{"formula": "amorphous In-Ga-Zn oxide (In:Ga:Zn = 2:2:1)", "case": "14 Zn atoms, defect-free, quenched sample 3", "xc": "r²SCAN", "remark": "not checked against measurements; a learned potential made the glass", "mean initial-state ΔEB(Zn 1s) for the 8 sites with Zn–O coordination number 4 (zero at the mean of all Zn sites) [eV]": -0.08, "mean initial-state ΔEB(Zn 1s) for the 3 sites with Zn–O coordination number 5 (zero at the mean of all Zn sites) [eV]": -0.05}
{"formula": "hydroxylated α-Al2O3(0001), with 15.3 bridging OH per nm²", "case": "band of the antisymmetric Hf-Cl stretch of Cl bonded to Hf (one mode per cell) at the reacting site before the step O-H* + O-HfCl3* → (O)2HfCl2* + HCl (earlier: HfCl4 binds at O-H and loses Cl as HCl), 1.4 nm² cell", "xc": "r2SCAN+rVV10", "remark": "such values missed their lab check in r2SCAN+rVV10; less sure, as it couples to atoms that were held", "harmonic normal-mode frequency [cm^-1]": 306, "harmonic frequency with H replaced by D [cm^-1]": 308}
{"formula": "the third transition state in the aqueous cleavage of the Ge-O bond of GeF3-OSiH3 (a cluster model of SiGe's oxide) by H3PO4", "case": "3 further explicit waters, etchant at 1 mol/L, associative path; at this point: H transfer", "xc": "ωB97M-V/SMD//B3LYP-D4", "Wiberg index of the scissile Ge–O bond to the leaving group": 0.48, "q_IAO(central Ge) [e]": 1.83, "IAO partial charge of the leaving oxygen atom [e]": -0.88}
{"formula": "(-111) surface of monoclinic HfO2, bare at first, then loaded with 6.9 HCl per nm²", "case": "surface unit cell of 1.31 nm²", "xc": "HSE06//r2SCAN+rVV10", "remark": "a rebuilt layer, which a real surface needn't reach", "vacuum-referenced valence-band maximum (VBM) of the slab [eV]": -8.60, "absolute conduction band edge energy of the slab (vacuum scale) [eV]": -3.65}
{"formula": "Al2Cu", "sg": "I4/mcm", "case": "substitutional silicon impurity at the aluminum site (SiAl)", "xc": "optB86b-vdW on r2SCAN geometries", "remark": "not checked against measurements", "defect formation energy of dissolved Si, chemical potentials fixed by bulk Si and bulk Al [eV]": 0.41}
{"formula": "gaseous HfF", "case": "name: hafnium monofluoride", "xc": "ωB97X-D3(BJ)", "internuclear separation R(Hf–F) [Å]": 1.874}
{"formula": "amorphous hydrogenated carbon (a-C:H) containing 36 at.% hydrogen (C96H54 model)", "case": "one triplet O2 molecule, single-cell bottleneck, center-to-nearest-atom distance 1.8 Å in the pristine glass, closest approach 1.86 Å between O and H", "xc": "r2SCAN+rVV10", "remark": "not checked against measurements; the glass is a bond-switching model; the search can miss sites where the gas takes an electron or reacts; another electronic state may be lower; a lower path may be missing", "overall permeation barrier along the optimal minimum-energy path (MEP) through the glass, referenced to the isolated gas species [eV]": 0.81, "ETS − E_min for diffusion (TS: highest point of the easiest path through the glass, min: lowest-energy site) [eV]": 1.19, "ZPE-corrected minus uncorrected permeation barrier [eV]": 0.04}
{"formula": "interstitial Mg in amorphous Si3N4", "case": "total cell charge 0, mean over cells of the lowest-energy site", "xc": "PBEsol on r2SCAN geometries", "remark": "not checked against measurements; a learned potential made the glass; the guest binds to a flaw of the glass in some cells", "E_sol (ref. bulk Mg) [eV]": -1.00, "solution energy relative to a free Mg atom [eV]": -2.72}
{"formula": "α-YC2", "case": "no grain boundaries, completely diffuse surface scattering, orientation average", "xc": "RPBE + a Boltzmann size-effect model", "remark": "not checked against measurements; its bulk resistivity comes from a calculation that missed its lab check", "295 K resistivity of a square nanowire, 5 nm × 5 nm cross-section [μΩ cm]": 39.5, "295 K resistivity of a square nanowire, 10 nm × 10 nm cross-section [μΩ cm]": 28.4, "295 K resistivity of a square nanowire, 20 nm × 20 nm cross-section [μΩ cm]": 22.9, "295 K resistivity of a square nanowire, 50 nm × 50 nm cross-section [μΩ cm]": 19.8}
{"formula": "breaking of the Si-O bond in a cluster model of SiO2, Si(OSiH3)2(OH)-OSiH3, on reaction with H3PO4 in the aqueous phase", "case": "3 additional explicit H₂O, etchant at 1 mol L⁻¹, associative reaction path", "xc": "B3LYP-D4/C-PCM", "remark": "this method missed its lab check", "Gibbs free energy at 25 °C of the upper point relative to the lower point (points taken from the ωB97M-V barrier) [kJ/mol]": 70.7}
{"formula": "ZnGaInO4", "sg": "P2/m", "case": "substitutional nitrogen impurity at the oxygen site (NO), cation-ordered structure, O site coordinated by 3 In + 1 Zn (mean distance 2.12 Å), total magnetic moment 0 μB for q = +5 and 1 μB for q = +4", "xc": "HISS + one-dimensional multiphonon theory with HSE06 coupling", "remark": "it has rearranged away from the named sites; an unsure charge correction; from an extrapolated curve; other routes probably dominate; depends on where the coupling is taken; such values missed their lab check badly, and real capture can be far faster", "direct NMP electron capture cross section, 300 K, charge state +5 [cm²]": 2.9e-19}
{"formula": "beta-Si3N4 (0001) surface, 6.0 NH2/nm² + 6.0 NH/nm²", "case": "reaction N-WF5* + NH3 → N-WF4(NH2)* + HF (co-reactant's ligand exchange; following N-H* + WF6 → N-WF5* + HF; the grafted W is bonded to one N of the surface; one surface proton has also moved), surface cell area 1.50 nm²", "xc": "transition-state theory on rev-vdW-DF2//r2SCAN+rVV10", "remark": "r2SCAN+rVV10 missed its lab check on barriers; the products lie above the transition state", "log10 of the gas-surface reaction rate in s⁻¹ per free site at a reactant gas pressure of 1 Torr and 100 °C": -5.2, "log10 of the gas-surface reaction rate in s⁻¹ per free site at a reactant gas pressure of 1 Torr and 200 °C": -3.9, "log10 of the gas-surface reaction rate in s⁻¹ per free site at a reactant gas pressure of 1 Torr and 300 °C": -3.1, "log10 of the gas-surface reaction rate in s⁻¹ per free site at a reactant gas pressure of 1 Torr and 400 °C": -2.5, "log10 of the rate constant in s⁻¹ from the adsorbed state at 100 °C": 0.6, "log10 of the rate constant in s⁻¹ from the adsorbed state at 200 °C": 2.7}
{"formula": "bare Mo(110)", "case": "C atom (in C10H14CuO4; bonded to H and 2 C, and to Mo of the surface) of the adsorbed product of the step Cu(acac)2 → Cu(acac)* + acac*, coverage 0.89 per nm²", "xc": "r2SCAN on r2SCAN+rVV10 geometries", "remark": "the product may have lower forms", "atoms-in-molecules (AIM) charge on C in the ground state [e]": -0.17, "QTAIM charge of C in the presence of the core hole, including the hole's charge [e]": -1.28, "Bader electrons gained by the adsorbate upon core-hole creation (overestimates the charge transfer)": 0.87}
{"formula": "pristine (001) facet of C54-type TiSi2", "case": "surface Si atom (bonded to 2 Si and 4 Ti, and to C of the adsorbate; 0.2 Å above the adsorbate-free surface's top heavy atom) beside reacted InMe3 (split into C2H6In (on Si and Ti) and CH3 (on Si)), coverage 0.64 × 10¹⁴ cm⁻²", "xc": "r2SCAN+rVV10", "remark": "the thin slab distorts; the surface is metastable, as it has a lower form; other products may be lower", "length of the shortest silicon–silicon bond [Å]": 2.47, "Si-Si bond length (max) [Å]": 2.53, "shortest Si–Ti bond [Å]": 2.68, "max. Si-Ti bond distance [Å]": 2.91, "Si–C bond length to the adsorbate [Å]": 1.94}
{"formula": "interstitial Ru in amorphous Si3N4", "case": "cell average, taking the minimum-energy configuration from each cell", "xc": "PBEsol on r2SCAN geometries", "remark": "not checked against measurements; a learned potential made the glass; the guest binds to a flaw of the glass in some cells", "transition level ε(+2/+1) measured from the VBM [eV]": 0.46, "transition level ε(+1/0) measured from the VBM [eV]": 1.25, "transition level ε(0/-1) measured from the VBM [eV]": 1.58}
{"formula": "an O dangling bond (backed by two Al) near the interface of amorphous Al2O3 on monolayer MoS2", "case": "1.8 Å into the amorphous Al2O3 from interface 1", "xc": "HSE06+D3(BJ)", "remark": "one site in one model; shallow levels aren't counted", "lowest-energy charge state when the Fermi level lies at the monolayer MoS2 valence-band edge [e]": 0.00, "lowest-energy charge state when the Fermi level is at the conduction band edge of the MoS2 monolayer [e]": -1}
{"formula": "H-covered Ge(110)", "case": "reaction SiH4(g) + H* → SiH3* + H2(g) (exchange with a surface group; the molecule's Si atom gives one of its own H atoms to the leaving group, and takes the surface's) at a surface Ge atom, 1.36 nm² cell", "xc": "transition-state theory on ωB97M-V//r2SCAN+rVV10", "remark": "not checked against measurements; a lower path may exist", "log10 of the gas-surface reaction rate in s⁻¹ per free site at a reactant gas pressure of 1 Torr and 300 °C": -14.7, "log10 of the gas-surface reaction rate in s⁻¹ per free site at a reactant gas pressure of 1 Torr and 400 °C": -11.6, "log10 of the gas-surface reaction rate in s⁻¹ per free site at a reactant gas pressure of 1 Torr and 500 °C": -9.3}
{"formula": "two-step thermal ALD of Rh on Rh(211) (first CpRh(CH2=CHCH=CH2), then H2O)", "case": "doses: 10 Pa for 2 s then 100 Pa for 10 s, with 5 s purges", "xc": "a mean-field microkinetic model on optB88-vdW//rev-vdW-DF2 (worse than guessing on published processes)", "remark": "this model missed its lab check; every site acts as a step edge in the model; the precursor already loosens a ligand as it lands; the model has no sink for the precursor's carbon, so any that stays limits growth; self-limited growth", "net areal density of Rh atoms added per cycle at 300 °C [atoms/nm²]": 3.4, "net areal density of Rh atoms added per cycle at 400 °C [atoms/nm²]": 3.1}
{"formula": "AlN", "sg": "P63mc", "case": "wurtzite structure, under a constant hydrostatic tension of 2 GPa, in tension along [0001], other stresses relaxed, stress and strain counted from the hydrostatic state", "xc": "RPBE", "remark": "not checked against measurements", "theoretical tensile strength, taken at the first true-stress peak [GPa]": 33.1, "engineering tensile strain at peak stress [%]": 14.3}
{"formula": "decomposition of adsorbed CNC(CH3)NCO to adsorbed CH3C(N)NC and adsorbed CO on the Ir(111) surface", "xc": "harmonic transition-state theory on r2SCAN+rVV10//rev-vdW-DF2", "remark": "the same calculation in rev-vdW-DF2 missed its lab check on barriers", "log₁₀ of the forward rate constant kf (s⁻¹) at 200 °C": 7.0, "log₁₀ of the forward rate constant kf (s⁻¹) at 300 °C": 8.3, "log₁₀ of the forward rate constant kf (s⁻¹) at 400 °C": 9.1, "log10 of the site-normalized backward rate constant in s⁻¹ at unit coverages, 300 °C": 3.4}
{"formula": "bare Si(100), with buckled dimers (p(2×2))", "case": "S atom (bonded to 2 C) of intact adsorbed thiophene, coverage 0.85 per nm²", "xc": "PBEsol ΔSCF on r2SCAN+rVV10 geometries", "remark": "not checked against measurements", "core-level S 2p3/2 binding-energy shift (relative to S bonded to 2 C in gaseous thiophene) [eV]": -2.42}
{"formula": "ZrN", "sg": "Fm-3m", "case": "Ta_i migration", "xc": "RPBE on r2SCAN geometries", "remark": "not checked against measurements", "migration energy for three-dimensional diffusion [eV]": 1.17, "formation energy of the highest transition state for Ta migration, referenced to bulk Ta [eV]": 11.49}
{"formula": "amorphous In-Ga-Zn oxide (In:Ga:Zn = 5:1:6)", "case": "random atom, defect-free", "xc": "HSE06 ΔSCF on r2SCAN geometries", "remark": "not checked against measurements; a learned potential made the glass", "mean O 1s core-level binding-energy shift over 32 sites (relative to the O mean in the defect-free film) [eV]": -0.04, "O 1s core-level shift (CLS) from the mean O 1s BE of the defect-free film, minimum across 32 sites [eV]": -0.76, "O 1s core-level binding energy shift relative to the O average in the defect-free film (maximum over 32 sites) [eV]": 0.97, "site-to-site variation (1σ) in the O 1s core-level shift across 32 sites [eV]": 0.34, "relative O 1s binding energy (O mean in the defect-free film set to zero), mean across the 5 sites with 2 In + 2 Zn coordination [eV]": -0.05, "relative O 1s binding energy (O mean in the defect-free film set to zero), mean across the 5 sites with 3 In + 1 Zn coordination [eV]": -0.15}
{"formula": "the reaction hfac* + CH3CH2OH* → Hhfac* + CH3CH2O* on Ru(0001)", "case": "Hhfac: hexafluoroacetylacetone (enol), hfac: hexafluoroacetylacetonate", "xc": "r2SCAN+rVV10//rev-vdW-DF2", "remark": "not checked against measurements", "reaction energy relative to isolated adsorbed species, without coadsorbate interactions [eV]": -0.28}
{"formula": "the reaction SiH2F2* → SiH2F* + F* on W(110)", "xc": "harmonic transition-state theory on optB88-vdW//rev-vdW-DF2", "remark": "the same calculation in rev-vdW-DF2 missed its lab check on barriers; it probably has a faster way to split", "log₁₀ of the forward rate constant kf (s⁻¹) at 200 °C": 8.0, "log₁₀ of the forward rate constant kf (s⁻¹) at 300 °C": 8.8, "log₁₀ of the forward rate constant kf (s⁻¹) at 400 °C": 9.3, "log10 of the site-normalized backward rate constant in s⁻¹ at unit coverages, 300 °C": 9.8, "log10 of the reactive sticking probability at 300 °C": 0.0}
{"formula": "zinc-blende InP", "case": "substitutional oxygen impurity at the phosphorus site (OP), charge +1, atom: P with 4 In at 2.56 to 2.59 Å, 4.1 Å from the defect", "xc": "r²SCAN", "QTAIM atomic charge of P in the ground state [e]": -0.82, "change in P Bader charge relative to the perfect crystal [e]": 0.00}
{"formula": "gas-phase ion-pair formation e⁻ + GeMe2I → GeMeI⁺ + CH3⁻ + e⁻", "xc": "CCSD(T)//ωB97X-D3(BJ)", "remark": "not checked against measurements", "minimum energy thermochemically required for the reaction at 0 K [eV]": 10.16}
{"formula": "a free-standing (010) film of 5 cation layers cut from brookite (Pbca) TiO2", "case": "indexed on a 9.2 × 5.4 × 5.1 Å cell, bare", "xc": "r2SCAN+rVV10", "remark": "not checked against measurements; the k-mesh can miss a band edge", "average ionization potential of the two surfaces [eV]": 7.62, "electron affinity averaged over both surfaces [eV]": 4.43, "calculated E_gap (counting any surface states) [eV]": 3.2}
{"formula": "single gas-phase pair of neutral Ag and Tl atoms", "case": "lowest-lying state found, unrestricted orbitals", "xc": "scalar-relativistic r2SCAN", "⟨S²⟩ at 1.5 Å": 2.01, "⟨S²⟩ at 1.6 Å": 2.01, "⟨S²⟩ at 1.8 Å": 0.00, "⟨S²⟩ at 2 Å": 0.00, "⟨S²⟩ at 2.2 Å": 0.00, "⟨S²⟩ at 2.4 Å": 0.00}
{"formula": "4H-silicon carbide", "case": "Mn-for-C substitution, manganese shifted off the quasicubic carbon position in the 4H phase, akin to an interstitial with an adjacent vacancy, net charge +2, 3 unpaired electrons", "xc": "HSE", "remark": "from a small supercell, whose images affect the defect strongly", "d(Mn–Si) for the 4th closest Si atom among the neighbours of Mn and of its initial site [Å]": 3.30, "stretching constant k(Mn–Si) for the 4th nearest Si among atoms neighboring Mn or its starting site [eV/Å²]": -0.9}
{"formula": "amorphous oxide of Ga and Zn in the atomic ratio 1:2", "case": "O atom (bonded to 1 Ga and 3 Zn at 1.86 to 1.99 Å), pristine, quenched model 1", "xc": "r²SCAN", "remark": "such values missed their lab check; a learned potential made the glass; the sign means little, as η is near 1", "NQCC C_Q for ¹⁷O [MHz]": -2.40, "quadrupolar asymmetry parameter ηQ": 0.91}
{"formula": "gas-phase dissociative ionization e⁻ + ZnMe(OH) → Zn(OH) + CH3⁺ + 2 e⁻", "xc": "r2SCAN-D4//ωB97X-D3(BJ)", "remark": "not checked against measurements", "minimum energy thermochemically required for the reaction at 0 K [eV]": 13.18}